transition state for S penetration into the Si-terminated NiSi2(111) surface, S at 2.0 at./nm², between its strongest binding sites 0 to 2.58 Å and 2.58 to 5.16 Å under the surface
functional: rev-vdW-DF2
remark: a whole plane shifted sideways, so it may depend on the slab's size
z(S) − z(top atoms of clean surface): -3.66 Å
shortest S–Ni distance: 2.08 Å
shortest S–Si distance: 2.10 Å
Bader charge of the sulfur atom: -1.25 e